Calculations on neutral Te on the Pt site (site 1 of 4) in ordered PtSe₁.₂₅Te₀.₇₅ (space group P3m1) (simulation box of 36 atoms) with DFT-PBE (remark: doubtful: the average over energy may be far from the value at the Fermi level itself, and can even change the other way) yield a D(E) averaged from about 0.4 eV below to about 0.4 eV above E_F of 0.339 states/eV per atom.

With r²SCAN+rVV10, we obtain for Sb substituting for Pt (next to 2 S and 4 Se) in PtSSe (space group C2/m) (12.5% Sb) (remark: doubtful: it relaxed to a cell whose proportions differ from the given one's by over 8%) a D(E) averaged from about 0.4 eV below to about 0.4 eV above E_F of 0.178 states/eV per atom.

Calculations on Pd substituting for Ni in NiAl3 (space group Cmmm) (25% Pd) with r²SCAN+rVV10 yield a D(E) averaged from about 0.4 eV below to about 0.4 eV above E_F of 0.373 states/eV per atom.

Calculations on a substitutional Sn impurity at the W site (site 1 of 2) in WN (tungsten mononitride) (space group P6₃/mmc) (1 in every 16 substituted) with DFT-PBEsol yield a D(E) averaged from about 0.4 eV below to about 0.4 eV above E_F of 0.371 states/eV per atom.

Calculations on S substituting for N (next to 3 Ru and 3 Ti) in RuZrTiN3 (space group P3m1) (8.33% S) with DFT-PBEsol yield a D(E) averaged from about 0.4 eV below to about 0.4 eV above E_F of 0.334 states/eV per atom.

Calculations on a substitutional Sc impurity at the Ti site in a sheet of TiSe₂ (titanium diselenide) (x_Sc = 8.33%) with GFN1-xTB (tight binding) yield a D(E) averaged from about 0.4 eV below to about 0.4 eV above E_F of 1.091 states/eV per atom.

Calculations on AuIn2Sn2 (space group Aea2) with DFT-PBEsol yield a D(E) averaged from about 0.4 eV below to about 0.4 eV above E_F of 0.408 states/eV per atom.

Calculations on a substitutional Cd impurity at the In site (next to 1 As and 3 Sb) in CuPt-ordered InAs₀.₅Sb₀.₅ (1 in every 14 substituted) with DFT-PBE yield a D(E) averaged from about 0.4 eV below to about 0.4 eV above E_F of 0.146 states/eV per atom.

With DFT-PBEsol, we obtain for neutral Cr on the Mo site in CrMoN₂ (space group Pmm2) (simulation box of 32 atoms) a D(E) averaged from about 0.4 eV below to about 0.4 eV above E_F of 0.658 states/eV per atom, a total magnetic moment per cell of 0.005 μ_B and a maximum local spin moment of 0.003 μ_B.

Calculations on a neutral vacancy on the Nb sublattice in F₂NbS (space group P4/mmm) (simulation box of 32 atoms) with DFT-PBE yield a D(E) averaged from about 0.4 eV below to about 0.4 eV above E_F of 0.272 states/eV per atom.

With DFT (LDA), we obtain for a neutral vacancy on the La sublattice in LaB₆ (lanthanum hexaboride) (space group Pm3̄m) (simulation box of 28 atoms) a D(E) averaged from about 0.4 eV below to about 0.4 eV above E_F of 0.057 states/eV per atom.

Calculations on Si substituting for Ge in MnP-type PdGe (space group Pnma) (25% Si) with MS2 yield a D(E) averaged from about 0.4 eV below to about 0.4 eV above E_F of 0.279 states/eV per atom.